Computed values

We ran ωB97M-V/SMD//B3LYP-D4 on the first transition state in the aqueous cleavage of the Si-N bond of Si(NH2)2F-NHSiH3 (a cluster model of silicon nitride) by HF with H3O⁺ (3 further explicit waters, etchant at 1 mol/L, its parts already together, associative path; at this point: Si-F forms and 3 H transfers) and found that its Si-N WBO (bond to leaving group) is 0.84, its IAO charge on the central Si atom is 1.88 e, its IAO charge q(N) of the leaving atom is -1.19 e and its Wiberg bond index of the forming Si–F bond is 0.12. When the intermediate in the aqueous cleavage of the Si-N bond of Si(OH)3-NH2 (a cluster model of silicon nitride) by water (1 further explicit water, in pure water, associative path; at this point: adduct) is calculated with ωB97M-V/SMD//B3LYP-D4, the Si-N WBO (bond to leaving group) is 0.41, the IAO charge on the central Si atom is 1.87 e and the IAO charge q(N) of the leaving atom is -0.76 e. We ran ωB97M-V/SMD//B3LYP-D4 on the first intermediate in the aqueous cleavage of the Si-N bond of Si(NHSiH3)2(NH2)-NHSiH3 (a cluster model of silicon nitride) by F⁻ (3 further explicit waters, etchant at 1 mol/L, associative path; at this point: adduct) and found that its Si-N WBO (bond to leaving group) is 0.69, its IAO charge on the central Si atom is 1.72 e, its IAO charge q(N) of the leaving atom is -1.15 e and its Si-F Wiberg bond order (new bond) is 0.36. When the fourth intermediate in the aqueous cleavage of the Si-N bond of SiF3-NHSiH3 (a cluster model of silicon nitride) by water (helped by F⁻) (3 further explicit waters, etchant at 1 mol/L, associative path; at this point: adduct) is calculated with ωB97M-V/SMD//B3LYP-D4, the Si-N WBO (bond to leaving group) is 0.45, the IAO charge on the central Si atom is 1.99 e, the IAO charge q(N) of the leaving atom is -0.96 e and the Si-O Wiberg bond order (new bond) is 0.80. We ran ωB97M-V/SMD//B3LYP-D4 on the first intermediate in the aqueous cleavage of the Si-N bond of Si(OH)-NH at a corner of the cage Si4(NH)6, whose other corners bear H (a cluster model of silicon nitride) by water (helped by H3PO4) (3 further explicit waters, etchant at 1 mol/L, associative path; at this point: adduct) and found that its Si-N WBO (bond to leaving group) is 0.70, its IAO charge on the central Si atom is 1.76 e and its IAO charge q(N) of the leaving atom is -1.17 e. When the fourth intermediate in the aqueous cleavage of the Si-N bond of Si(NH2)2(OH)-N(SiH3)2 (a cluster model of silicon nitride) by HF with H3O⁺ (3 further explicit waters, etchant at 1 mol/L, its parts already together, associative path; at this point: adduct) is calculated with ωB97M-V/SMD//B3LYP-D4, the Si-N WBO (bond to leaving group) is 0.61, the IAO charge on the central Si atom is 1.79 e, the IAO charge q(N) of the leaving atom is -1.32 e and the Si-F Wiberg bond order (new bond) is 0.48. When the third intermediate in the aqueous cleavage of the Si-N bond of Si(NHSiH3)F2-NHSiH3 (a cluster model of silicon nitride) by water (3 further explicit waters, in pure water, associative path; at this point: adduct) is calculated with ωB97M-V/SMD//B3LYP-D4, the Si-N WBO (bond to leaving group) is 0.40, the IAO charge on the central Si atom is 1.90 e, the IAO charge q(N) of the leaving atom is -0.94 e and the Si-O Wiberg bond order (new bond) is 0.71. When TS2 of Si-N scission by H$_3$PO$_4$(aq) (silicon nitride modeled as the cluster Si(NH$_2$)(OH)$_2$-NH$_2$) (3 further explicit waters, etchant at 1 mol/L, associative path; at this point: 2 H transfers) is calculated with ωB97M-V/SMD//B3LYP-D4, the Si-N WBO (bond to leaving group) is 0.43, the IAO charge on the central Si atom is 1.84 e and the IAO charge q(N) of the leaving atom is -0.77 e. When the second activated complex formed as water breaks the Si–N bond of Si(OH)3-NHSi(OH)3 (a cluster mimicking silicon nitride) with the help of H3PO4 in an aqueous medium (3 further explicit waters, etchant at 1 mol/L, associative path; at this point: Si-N breaks and H transfer) is calculated with ωB97M-V/SMD//B3LYP-D4 (remark: a structure keeps a stray imaginary mode), the Si-N WBO (bond to leaving group) is 0.19, the IAO charge on the central Si atom is 1.91 e and the IAO charge q(N) of the leaving atom is -1.01 e. When the fourth transition state in the aqueous cleavage of the Si-N bond of SiH2(NH2)-NHSiH3 (a cluster model of hydrogen-rich nitride or polysilazane) by HF with H3O⁺ (3 further explicit waters, etchant at 1 mol/L, its parts already together, associative path; at this point: H transfer) is calculated with ωB97M-V/SMD//B3LYP-D4, the Si-N WBO (bond to leaving group) is 0.39, the IAO charge on the central Si atom is 1.32 e and the IAO charge q(N) of the leaving atom is -0.94 e. When the 2nd Si-N scission intermediate (Si nitride model cluster: Si(NH$_2$)$_3$-NHSiH$_3$, etching species: H$_2$PO$_4$⁻, solvent: water) (3 further explicit waters, etchant at 1 mol/L, associative path; at this point: adduct) is calculated with ωB97M-V/SMD//B3LYP-D4, the Si-N WBO (bond to leaving group) is 0.42, the IAO charge on the central Si atom is 1.73 e, the IAO charge q(N) of the leaving atom is -0.93 e and the Si-O Wiberg bond order (new bond) is 0.66. When the third transition state in the aqueous cleavage of the Si-N bond of Si(NH2)2F-NHSiH3 (a cluster model of silicon nitride) by water (3 further explicit waters, in pure water, associative path; at this point: H transfer) is calculated with ωB97M-V/SMD//B3LYP-D4, the Si-N WBO (bond to leaving group) is 0.54, the IAO charge on the central Si atom is 1.81 e and the IAO charge q(N) of the leaving atom is -1.04 e. When intermediate IM1 of aqueous-phase Si-N bond hydrolysis facilitated by HF in the Si3N4 model cluster Si(NH$_2$)$_3$-N(SiH$_3$)$_2$ (3 further explicit waters, etchant at 1 mol/L, associative path; at this point: adduct) is calculated with ωB97M-V/SMD//B3LYP-D4, the Si-N WBO (bond to leaving group) is 0.64, the IAO charge on the central Si atom is 1.70 e, the IAO charge q(N) of the leaving atom is -1.34 e and the Si-O Wiberg bond order (new bond) is 0.45. When Si(NH$_2$)(OH)$_2$-NHSiH$_3$ (silicon nitride cluster model) + HF$_2$⁻ in water at the first intermediate of Si-N cleavage (3 further explicit waters, etchant at 1 mol/L, associative path; at this point: adduct) is calculated with ωB97M-V/SMD//B3LYP-D4, the Si-N WBO (bond to leaving group) is 0.75, the IAO charge on the central Si atom is 1.85 e, the IAO charge q(N) of the leaving atom is -1.19 e and the Si-F Wiberg bond order (new bond) is 0.48. When the third transition state in the aqueous cleavage of the Si-N bond of SiF3-NHSiH3 (a cluster model of silicon nitride) by OH⁻ with N(CH3)4⁺ (3 further explicit waters, etchant at 1 mol/L, its parts already together, associative path; at this point: H transfer) is calculated with ωB97M-V/SMD//B3LYP-D4, the Si-N WBO (bond to leaving group) is 0.39, the IAO charge on the central Si atom is 1.97 e and the IAO charge q(N) of the leaving atom is -0.94 e. We ran ωB97M-V/SMD//B3LYP-D4 on the first intermediate in the aqueous cleavage of the Si-N bond of SiH-NH at a corner of the cage Si4(NH)6, whose other corners bear H (a cluster model of silicon nitride) by acid hydrolysis with H3O⁺ (3 further explicit waters, etchant at 1 mol/L, associative path; at this point: adduct) and found that its Si-N WBO (bond to leaving group) is 0.74, its IAO charge on the central Si atom is 1.46 e, its IAO charge q(N) of the leaving atom is -1.17 e and its Si-O Wiberg bond order (new bond) is 0.41.